Computed values

With hybrid DFT (HSE06), we obtain for Ru2RhCo2Al5 (No. 6) (remark: doubtful: it includes the strain energy of another functional's geometry) a formation enthalpy of -0.84 eV/atom. Calculations on TaWCo4 (No. 164) with SevenNet-l3i5 (machine-learned potential) yield an incompressibility of 256 GPa.